Task: estimate the DD-PBE0 on HSE06 geometries result for Sn on Si's site next to interstitial N in diamond cubic Si [Fd-3m] (charge 0, spin 1/2, about Cs symmetry, nucleus: Si with 1 N at 1.76 Å and 3 Si at 2.33 to 2.44 Å, 3.05 Å from the atom with the most spin) (remark: sensitive to the k-mesh).
Answer: net spin on the atom (in its Voronoi cell) 0.011 electrons